| formula | space group | method | result |
|---|---|---|---|
| Sc-Pd-Zn compound Sc3Pd2Zn7 | No. 166 | DFT (r2SCAN) | permittivity at 633 nm (ε1) -5.8; permittivity at 633 nm (ε2) 7.8 |
| Sr2PbPuO6 (strontium lead plutonium oxide) | No. 14 | r²SCAN+U | electrons per atom (filled shells, Pu 5f) 4.7; band centre from the valence band top (filled shells, Pu 5f) -2.10 eV; electrons per atom (filled shells, O 2p) 4.8; band centre from the valence band top (filled shells, O 2p) -2.66 eV |